At the SevenNet-0 (machine-learned potential) level, Sc2Pt6B (space group Fm-3m) shows a lowest zone-center optical phonon frequency (negative if imaginary) of 47.22 cm^-1.

At the GGA-PBEsol level, tetragonal Y$_{2}$O$_{2}$Te (space group I4/mmm) (+2% (110) biaxial strain, out-of-plane dimension fixed) shows a lowest zone-center optical phonon frequency (negative if imaginary) of 51.34 cm^-1, a ⟨ε$_{∞}$⟩ of 7.181 and an orientationally averaged refractive index in the long-wavelength limit of 2.680.

At the GGA-PBEsol level, hexagonal SrKSiO$_{3}$F (space group P-6m2) (lattice parameters set to KSrCO$_{3}$F values) shows a lowest zone-center optical phonon frequency (negative if imaginary) of -98.03 cm^-1, a ⟨ε$_{∞}$⟩ of 2.638, an orientationally averaged refractive index in the long-wavelength limit of 1.624 and a n$_{e}$ − n$_{o}$ of -0.095.

At the MACE-MPA-0+D3(BJ) (machine-learned potential) level, monoclinic Cd$_{3}$LiKO$_{4}$ (space group Cm) shows a lowest zone-center optical phonon frequency (negative if imaginary) of 67.96 cm^-1.

According to rVV10, monoclinic C$_{12}$H$_{12}$O$_{4}$ (space group C2/m) (pressurized to 1.5 GPa) has a lowest zone-center optical phonon frequency (negative if imaginary) of 36.26 cm^-1.

According to MACE-MPA-0 (machine-learned potential), trigonal Al$_{3}$Fe$_{2}$ (space group P-3m1) (remark: not the ground state) has a lowest zone-center optical phonon frequency (negative if imaginary) of 141.1 cm^-1.

At the PET-MAD-S 1.6 (machine-learned potential) level, tetragonal Ga$_{5}$CuRu$_{4}$ (space group P4/mmm) shows a lowest zone-center optical phonon frequency (negative if imaginary) of 57.89 cm^-1.

At the GGA-PBEsol level, trigonal Al$_{6}$Cu$_{2}$CoRu (space group P3m1) shows a lowest zone-center optical phonon frequency (negative if imaginary) of 97.87 cm^-1.

At the DFT-LDA level, rhombohedral InKCl$_{3}$ (space group R-3) shows a lowest zone-center optical phonon frequency (negative if imaginary) of 54.51 cm^-1.

At the SevenNet-l3i5+D3(BJ) (machine-learned potential) level, Zn4HfGeO8 (space group C2/m) shows a lowest zone-center optical phonon frequency (negative if imaginary) of 50.28 cm^-1.

According to PET-OMat-S (machine-learned potential), hexagonal SnNa$_{6}$S$_{4}$ (space group P6$_{3}$mc) has a lowest zone-center optical phonon frequency (negative if imaginary) of -27.96 cm^-1.

At the SevenNet-l3i5 (machine-learned potential) level, tetragonal CdCu$_{2}$Se$_{4}$ (space group I4$_{1}$/a) (remark: doubtful: it relaxed to a cell whose proportions differ from the given one's by over 8%) shows a lowest zone-center optical phonon frequency (negative if imaginary) of -42.09 cm^-1.

At the HSE06 hybrid DFT level, rhombohedral AlPt$_{4}$Nb$_{2}$Ti (space group R-3m) shows a lowest zone-center optical phonon frequency (negative if imaginary) of 46.96 cm^-1.

At the HSE06 hybrid DFT level, hexagonal Ga$_{2}$Ni$_{3}$Sc (space group P6$_{3}$/mmc) shows a lowest zone-center optical phonon frequency (negative if imaginary) of 78.77 cm^-1.

At the SevenNet-l3i5 (machine-learned potential) level, trigonal Rb$_{2}$Sn$_{2}$PBi (space group P3m1) shows a lowest zone-center optical phonon frequency (negative if imaginary) of 21.22 cm^-1.

According to GGA-PBEsol, rhombohedral GaW$_{2}$C (space group R-3m) has a lowest zone-center optical phonon frequency (negative if imaginary) of 72.65 cm^-1.

According to MACE-MPA-0 (machine-learned potential), tetragonal Pt$_{2}$MnMgN (space group P4/mmm) (remark: not the ground state) has a lowest zone-center optical phonon frequency (negative if imaginary) of -54.35 cm^-1.

At the GGA-PBEsol level, tetragonal LiMgSrSi$_{2}$ (space group P4$_{2}$/mmc) shows a lowest zone-center optical phonon frequency (negative if imaginary) of 88.30 cm^-1.

According to r2SCAN meta-GGA, orthorhombic CuAgNiCo (space group Pmm2) has a lowest zone-center optical phonon frequency (negative if imaginary) of 95.15 cm^-1.

According to GGA-PBEsol, orthorhombic PtLuCd$_{2}$ (space group Cmcm) has a lowest zone-center optical phonon frequency (negative if imaginary) of 54.06 cm^-1.

According to PET-OMat-S (machine-learned potential), tetragonal Sn$_{3}$Au$_{4}$La (space group P4/mmm) has a lowest zone-center optical phonon frequency (negative if imaginary) of -44.33 cm^-1.

According to PET-MAD-S 1.6 (machine-learned potential), rhombohedral SnGa$_{4}$Se$_{8}$ (space group R3m) has a lowest zone-center optical phonon frequency (negative if imaginary) of 29.67 cm^-1.

At the PET-OMAD-S (machine-learned potential) level, orthorhombic W$_{3}$Zr (space group Immm) shows a lowest zone-center optical phonon frequency (negative if imaginary) of 130.0 cm^-1.

At the GGA-PBEsol level, MgTiO3 (space group Cmcm) (remark: doubtful: two programs disagree under PBEsol) shows a lowest zone-center optical phonon frequency (negative if imaginary) of -69.73 cm^-1.

At the GGA-PBEsol level, CsZnCoH6 (space group P312) shows a lowest zone-center optical phonon frequency (negative if imaginary) of 49.86 cm^-1, a ⟨ε$_{∞}$⟩ of 4.602 and an orientationally averaged refractive index in the long-wavelength limit of 2.145.

According to PET-OMat-S (machine-learned potential), monoclinic Rh$_{4}$Ta$_{4}$As$_{3}$P (space group Pm) has a lowest zone-center optical phonon frequency (negative if imaginary) of 74.86 cm^-1.

At the EAM (force field) level, cubic PdMg$_{2}$ (space group Fm-3m) shows a lowest zone-center optical phonon frequency (negative if imaginary) of 210.4 cm^-1.

At the MACE-MPA-0+D3(BJ) (machine-learned potential) level, SrRuTeO6 (space group P312) shows a lowest zone-center optical phonon frequency (negative if imaginary) of 120.2 cm^-1.

At the MACE-MPA-0 (machine-learned potential) level, orthorhombic NbTaO$_{4}$ (space group Pmn2$_{1}$) shows a lowest zone-center optical phonon frequency (negative if imaginary) of 66.66 cm^-1.

At the PET-MAD-S 1.6+D3(BJ) (machine-learned potential) level, trigonal Ga$_{2}$In$_{4}$Se$_{5}$S (space group P3m1) shows a lowest zone-center optical phonon frequency (negative if imaginary) of 15.64 cm^-1.

According to EAM (force field), orthorhombic Ni$_{2}$Pt$_{3}$Fe (space group Cmmm) has a lowest zone-center optical phonon frequency (negative if imaginary) of 98.12 cm^-1.

At the GGA-PBEsol level, monoclinic PtGe$_{3}$SSe$_{3}$ (space group Cm) shows a lowest zone-center optical phonon frequency (negative if imaginary) of 19.64 cm^-1.